* MgZn2O3 [Imm2], (010) surface, 19.6 Å film: SevenNet-l3i5+D3(BJ) (machine-learned potential) surface energy γ 1.2 J/m²
* orthorhombic titanium orthosilicate(100) [Cmmm, #65], 15.6 Å thick layer: rigid-ion Morse (force field) surface energy γ 2.0 J/m²
* trigonal SiH [P-3m1, #164], two-dimensional structure, 5 ML: r2SCAN+D3(BJ) (remark: doubtful) mean interlayer distance 4.931 Å
* trigonal Rh3Si2 [P-3m1, #164], neutral helium interstitial, -1% biaxial strain in the (0001) plane, 30-atom supercell: PBEsol density of states N(E) averaged over approximately E_F ± 0.4 eV 0.223 states/eV per atom
* B20 manganese silicide(001), 9.0 Å thick layer: PBEsol average nearest-neighbour interatomic distance 2.310 Å, film thickness t from the outermost nuclear positions 7.543 Å, minimum distance between any two atoms 2.272 Å
* BiSb3Se3Te3 [P1], neutral Se-on-Sb antisite (next to 3 Se and 3 Te), 30-atom cell, from the pure elements: r2SCAN (remark: doubtful: it includes the strain energy of another functional's geometry) defect formation enthalpy ΔH_f 1.4 eV
* GeSiCSn [P3m1], N substituting for C, 25% N: r2SCAN+rVV10 density of states N(E) averaged over approximately E_F ± 0.4 eV 0.143 states/eV per atom
* trigonal CdMg4ZnSe6 [P3m1, #156]: SevenNet-0 (machine-learned potential) volume 27 A^3/atom